Simulation summary

At the ωB97X-D3(BJ) level, the abstraction reaction Hf(CH3O)4 + F → Hf(CH3O)3(HCHO) + HF in the gas phase shows a reaction entropy at 298 K and 1 bar of 52.5 J/(mol K) and a zero-point contribution to the reaction enthalpy of -14.1 kJ/mol. According to RPBE, a Si dangling bond (backed by two Si and one Ge, a centre of the Pb family) near the interface of SiO2 on Si0.5Ge0.5(001) coherently strained to Si (0.9 Å into the Si0.5Ge0.5 from interface 1, total charge 0, reaction: Si-H + H2O → Si-OH + H2) (remark: one path at one site in one model; not checked against measurements) has an energy of the transition state relative to the neutral passivated site alone and H2O in the gas of 1.90 eV and an energy of the final state relative to the neutral passivated site alone and H2O in the gas of 0.16 eV. At the optB86b-vdW on r2SCAN geometries level, the point defect Sb(C) in W2C (P-31m) (the lowest of the inequivalent sites, rich limits set by the pure elements or spontaneous vacancies, ignoring other compounds) (remark: not checked against measurements) shows a solution energy (W-rich, Sb from bulk Sb) of 7.16 eV and a solution energy (C-rich, Sb from bulk Sb) of 7.31 eV. According to r²SCAN, an O atom (bonded to 2 Ga and 1 Zn; 3.91 Å from the defect) at an O vacancy (charge +2; the missing O was bonded to 2 In, 1 Ga and 1 Zn; nearest metals In at 2.3 Å, In at 2.5 Å, Ga at 2.5 Å, Zn at 2.5 Å and In at 3.3 Å) in non-crystalline In–Ga–Zn oxide with [In]:[Ga]:[Zn] = 1:2:1 (remark: such values missed their lab check; a learned potential made the glass) has a quadrupole coupling C_Q of ¹⁷O of 4.98 MHz and a field-gradient asymmetry η of 0.41. According to LC-ωPBE-D3(BJ)/SMD//B3LYP-D4, the aqueous reaction of water with the SiO2 model cluster SiF3-OSiH3 that breaks the Si–O bond (2 further explicit waters, in pure water, associative path) (remark: this method missed its lab check) has a Gibbs energy of the fourth transition state relative to the separated reactants (Si-O breaks, 25 °C) of 37.0 kJ/mol and a Gibbs energy of the product complex relative to the separated reactants (25 °C) of 27.6 kJ/mol. According to GGA-PBEsol, rock salt GaN with Zn on 8.33% of the cation sites and Sn on 8.33% of the cation sites (stress-free, one quasi-random Ga40Zn4Sn4N48 cell) (remark: the same calculation in r2SCAN+rVV10 missed its lab check) has an energy relative to the wurtzite phase of 761.4 meV per formula unit. According to r²SCAN, diffusion of interstitial nitrogen in WC (P-6m2) (at rest N takes a site of C and pushes that atom out, at the highest saddle for diffusion in three dimensions, N next to 1 C and 1 W) has a Bader charge of N of -1.29 e and a Bader volume of N of 7.4 Å³. According to optB86b-vdW on r2SCAN geometries, diffusion of interstitial nickel in TaN (P-62m) (remark: not checked against measurements; may not be converged with the cell's size) has a solution energy at the highest saddle (against bulk Ni) of 7.29 eV. At the HSE level, the O interstitial near the Al2O3/4H-SiC(0001) interface (0.4 Å into the amorphous Al2O3 from interface 2, the C face, (000-1), of 4H-SiC against Al2O3, bonded to 1 C + 2 Si at charge +2, bonded to 1 Al + 1 C at charge -2) (remark: one site in one model; a metastable level; its depth differs with its charge; this method missed its lab check) shows a transition level above valence band of 4H-SiC (+2/+1) of 0.84 eV, a transition level below conduction band of 4H-SiC (+2/+1) of 2.29 eV, a transition level above valence band of amorphous Al2O3 (+2/+1) of 3.25 eV and a transition level below conduction band of amorphous Al2O3 (+2/+1) of 2.19 eV. At the r²SCAN level, substitutional vanadium on the silicon site paired with substitutional gallium on the silicon site in 4H-SiC (P63mc) (in its lowest form at each charge) (remark: the pair may not be bound; not checked against measurements) shows a lowest principal value of the elastic dipole (positive if it expands the crystal) (charge -2, Fermi level at the valence band top) of 13.8 eV, a middle principal value of the elastic dipole (positive if it expands the crystal) (charge -2, Fermi level at the valence band top) of 14.2 eV and a highest principal value of the elastic dipole (positive if it expands the crystal) (charge -2, Fermi level at the valence band top) of 17.2 eV. According to LAK on r2SCAN geometries, an O atom (bonded to 2 In, 1 Ga and 1 Zn; 3.88 Å from the defect) at interstitial H (charge -1; as a hydroxyl; nearest metals Ga at 2.4 Å, Zn at 2.5 Å, Ga at 2.8 Å, In at 2.8 Å and Zn at 3.0 Å) in non-crystalline In–Ga–Zn oxide with [In]:[Ga]:[Zn] = 1:4:1 (remark: such values missed their lab check; a learned potential made the glass; metals trap two of the electrons, and in HSE06 such forms are almost never as stable as charge +1) has a quadrupole coupling C_Q of ¹⁷O of -1.82 MHz. At the GGA-PBEsol level, the band of the C-H stretch of CH3 bonded to N (the higher in wavenumber of 2 such; one mode per cell) at the reacting site after the step Hf(NEtMe)4 → Hf(NEtMe)3* + NEtMe* on clean (100) face of germanium with p(2×2)-ordered buckled dimers (1.3 nm² cell) (remark: not checked against measurements; another conformer than in r2SCAN+rVV10; the product may have lower forms; rough, from few k-points) shows an infrared intensity (per cell, summed over both in-plane directions) of 410 km/mol. According to RPBE//r2SCAN+rVV10, the reaction O-TiCl3* + H2O → O-TiCl2(OH)* + HCl (co-reactant's ligand exchange; following O-H* + TiCl4 → O-TiCl3* + HCl; the grafted Ti is bonded to one O and two OH of the surface) on hydroxylated hexagonal La2O3(0001), with 10.0 OH per nm² (1.20 nm² cell) (remark: not checked against measurements) has an adsorption energy before reaction (negative if bound) of -0.43 eV, a reaction energy (from the separated reactants to the separated products) of 0.46 eV, a reaction energy (from the separated reactants to the adsorbed products, before desorption) of 0.37 eV and a desorption energy of the gaseous product of 0.09 eV. At the ωB97X-D3(BJ) level, the gas-phase protolysis Ti(CH3)2Cp2 + HCOOH → Ti(HCOO)(CH3)2Cp + CpH shows a H-C distance (new bond in the second product) of 1.11 Å and a H-C Mayer bond order (new bond in the second product) of 0.92. According to HSE, the (Zr(Ga)–Ca(Ga)) defect complex in monoclinic Ga2O3 (in its lowest form at each charge) (remark: the supercell may bias an open shell's anisotropy; it may have changed its form; not checked against measurements) has a change in formation energy at -2% biaxial strain in the (001) plane (charge +1, Fermi level at the valence band top) of 647 meV. At the RPBE//r2SCAN+rVV10 level, the reaction Sc* + 3 F* + Si(CH3)3(OCH3)(g) → Sc vacancy + ScF2(OCH3)(g) + SiF(CH3)3(g) at a top Sc atom (originally bonded to 6 F) on ScF3(100) at its sixfold site (1.62 nm² cell) (remark: r2SCAN+rVV10 missed its lab check on which materials etch; includes a rearrangement of the surface; the vacancy's form may be peculiar to r2SCAN+rVV10) shows an overall reaction energy per atom removed of 4.10 eV.